Computed values

* Mn23C6 (Fm-3m, #225), external pressure of 6 GPa: DFT (PBEsol) (remark: doubtful) a-axis length 10.17 angstrom, ρ 8.440 g/cm3, average nearest-neighbor distance 2.056 angstrom, smallest first-neighbour distance of carbon 2.013 angstrom, maximum first-shell C–neighbour separation r_max 2.034 angstrom, relative volume variation -2.179 %; vs experimental value: Mn23C6 (Fm-3m) at ambient pressure: density 7.53 g/cm³ (X-ray density); Mn23C6 (complex fcc, Fm-3m) at ambient pressure: a = 10.585 Å
* Ni2Al3 (I4/mmm, #139): PET-OMat-S (machine-learned potential) formation enthalpy -0.51 eV/atom; vs experimental value: Ni2Al3 (P-3m1): formation enthalpy -67.5 kcal/mol, or -0.585 eV/atom (298 K)
* YMnFeSi2 (F222, #22), external pressure of 6 GPa: DFT-LDA net magnetic moment μ 0.44 μB per atom
* NaAgBaFeV2O8 (P3m1, #156), +2% equibiaxial strain in (0001): HSE06 hybrid DFT a-axis length 5.637 angstrom, lattice parameter c 6.856 angstrom, ρ 4.874 g/cm3, average nearest-neighbor distance 1.883 angstrom, strain perpendicular to the (0001) plane -1.389 %
* Cs2Na2ZrSe4 (C222): TPSS computed bandgap 2.85 eV
* BeCu2PbTe4 (Ama2): HSE06 hybrid DFT density of states within about 0.4 eV of the Fermi energy 0.231 states/eV per atom
* ordered Sn0.4375Ge0.4375Si0.125 (P3m1, #156): HSE06 hybrid DFT computed bandgap 0.00 eV
* Cu2SnSe2Te (Imm2, #44): r2SCAN meta-GGA mean atomic volume 25.0 Å³ per atom
* MnFe3P4 (Pmm2): r2SCAN meta-GGA mean atomic volume 11.1 Å³ per atom
* Hf3RhNi2Al3 (P-62m): MACE-MPA-0 (machine-learned potential) formation enthalpy -0.71 eV/atom
* ordered Mg0.75Hg0.25S0.25Se0.75 (Pm, #6): HSE06 hybrid DFT computed minimum direct band gap 2.259 eV, median energy of optical excitations 6.933 eV
* LuAgMo2O8 (P-3m1, #164), external pressure of 15 GPa: HSE06 hybrid DFT computed bandgap 4.18 eV; vs experimental value: LuAgMo2O8 (scheelite-type, I41/a) at ambient pressure: band gap 3.08 eV
* PbP (R-3m, #166): HSE06+D3(BJ) computed bandgap 0.00 eV
* AgAu5Cu (Imm2, #44): r2SCAN meta-GGA density of states within about 0.2 eV of the Fermi energy 0.258 states/eV per atom
* KCN (Cc, #9), external pressure of 1.5 GPa: r2SCAN meta-GGA median energy of optical excitations 10.89 eV
* Y2HgAl (P4/mmm, #123), in the Y2ZnAl lattice: DFT (PBEsol) density of states within about 0.2 eV of the Fermi energy 0.605 states/eV per atom, average Fermi velocity 3.237 10⁵ m/s, polycrystalline shear modulus in the Voigt-Reuss-Hill approximation 38.29 GPa, E_Hill 100.8 GPa, single-crystal elastic constant C11 115.6 GPa, single-crystal elastic constant C12 72.02 GPa
* cubic ZnO2, under uniaxial strain of +1.5% in the [111] direction: HSE06 hybrid DFT computed minimum direct band gap 4.548 eV, strain energy per atom 1.237 meV/atom, uniaxial tensile stress (negative in compression) 2.998 GPa
* Mg2YPO6 (R3, #146): HSE06+BSE binding energy E_bind of the lowest momentum-direct exciton 1.210 eV, spectral position of the lowest-energy bright exciton 6.122 eV, 589 nm refractive index with excitonic contributions included 1.856
* ordered In0.5Al0.5Sb0.5As0.5 (Pmm2, #25): r2SCAN meta-GGA (remark: without LO-TO splitting) highest optical phonon frequency at Γ 329 cm-1
* CsInZnF6 (P312, #149): DFT (PBEsol) formation enthalpy -2.55 eV/atom
* Ba2GaNbO6 (P4/mmm), -2.4% uniaxial strain along [100]: DFT-LDA strain energy per atom 6.956 meV/atom, uniaxial tensile stress (negative in compression) -7.334 GPa
* CdSnP2 chalcopyrite, +1% equibiaxial strain in (100): r2SCAN meta-GGA electron effective mass 0.07 m_0; vs experimental value: unstrained CdSnP2 (chalcopyrite, I-42d): electron mass 0.036 m_e (300 K)
* Sc5Sb (Cmmm), at 1 GPa: r2SCAN meta-GGA mean atomic volume 23.2 Å³ per atom
* Cd3S2Te (Cm, #8), P1 site ordering: B1WC computed bandgap 1.33 eV